Computed values

PBEsol predicts that Si3Ge3N8 in Cc has a formation enthalpy of -0.69 eV atom⁻¹.
HSE06 predicts that CaTeO4 in P2/c has a formation enthalpy of -1.77 eV atom⁻¹.
r2SCAN predicts that ordered Cd0.75Zn0.25S0.125Se0.875 in P3m1, No. 156 has a formation enthalpy of -0.77 eV atom⁻¹.
HSE06 predicts that ZrSn2S5Se in Cm, No. 8 (remark: doubtful: it includes the strain energy of another functional's geometry) has a formation enthalpy of -0.80 eV atom⁻¹.
rMS-RPBEl predicts that Mg2Y3Lu in P4/mmm has a formation enthalpy of -0.05 eV atom⁻¹.
rSCAN predicts that MgHfIrTl in F-43m, No. 216 has a formation enthalpy of -0.27 eV atom⁻¹.
PET-MAD-S 1.6 (machine-learned potential) predicts that TlIn4I5 in Immm, No. 71 has a formation enthalpy of -0.67 eV atom⁻¹.
optB88-vdW predicts that In3Sn in I4/mmm, No. 139 has a formation enthalpy of 0.01 eV atom⁻¹.
RPA@r²SCAN predicts that V2CGe MAX phase has a formation enthalpy of -0.52 eV atom⁻¹.
LDA gives Mg2Al2Se5 in P-3m1 a formation enthalpy of -1.07 eV atom⁻¹.
PBEsol predicts that TiPdGe in F-43m has a formation enthalpy of -0.66 eV atom⁻¹.
rVV10 gives Bi2SbAsSe2Te4 in Pm, No. 6 a formation enthalpy of -0.19 eV atom⁻¹.
PET-OMat-S+D3(BJ) (machine-learned potential) predicts that ordered BiTeI0.75Cl0.25 in Cm, No. 8 has a formation enthalpy of -0.54 eV atom⁻¹.
optPBE-vdW predicts that Ba2PbSnSe3S in Pm, No. 6 has a formation enthalpy of -1.36 eV atom⁻¹.
r2SCAN predicts that NaAuSrSe2 in P2/c, No. 13 has a formation enthalpy of -1.37 eV atom⁻¹.
PBEsol gives In2MnHgF6 in Fm-3m a formation enthalpy of -1.76 eV atom⁻¹.
HSE06 predicts that BeCu2SiS4 in I-42m, No. 121 has a formation enthalpy of -0.71 eV atom⁻¹.
PBEsol gives ordered Ga0.5Al1.5NAs in P3m1, No. 156 a formation enthalpy of -0.36 eV atom⁻¹.
r2SCAN predicts that YSeF in Pnma (remark: doubtful) has a formation enthalpy of -3.22 eV atom⁻¹.
PBEsol predicts that ordered In0.25Al0.75As0.25Sb0.75 in R3m, No. 160 has a formation enthalpy of -0.15 eV atom⁻¹.
PBEsol gives ordered Sr0.5Ca0.5AuGa in P-3m1, No. 164 a formation enthalpy of -0.68 eV atom⁻¹.
PBEsol predicts that Sr2CuAuO4 in P4/mmm, No. 123 has a formation enthalpy of -1.64 eV atom⁻¹.
SCAN+rVV10 gives Mg2HgO3 in P-6m2, No. 187 a formation enthalpy of -1.92 eV atom⁻¹.
r2SCAN predicts that NaRhCl6 in R-3, No. 148 has a formation enthalpy of -0.85 eV atom⁻¹.
TM predicts that Ga2C in P6_3/mmc, No. 194 has a formation enthalpy of 0.41 eV atom⁻¹.
SCAN+rVV10 gives Al2B3P4Sb in R3m, No. 160 a formation enthalpy of -0.18 eV atom⁻¹.
r2SCAN gives SrPtSi3 in I4mm, No. 107 a formation enthalpy of -0.69 eV atom⁻¹.
PET-OMat-S (machine-learned potential) predicts that Ca4TiN4 in P-1, No. 2 has a formation enthalpy of -1.21 eV atom⁻¹.
MS2 gives Mo2AlRh in P4/mmm, No. 123 (remark: doubtful: it includes the strain energy of another functional's geometry) a formation enthalpy of -0.23 eV atom⁻¹.
r2SCAN gives CuIn3P2Se2 in P-4m2 a formation enthalpy of -0.46 eV atom⁻¹.
HSE06 gives LiAgAl2Te4 in I-4, No. 82 a formation enthalpy of -0.68 eV atom⁻¹.
r2SCAN predicts that RbCuS in I4/mmm, No. 139 (started as I-4m2) has a formation enthalpy of -0.84 eV atom⁻¹.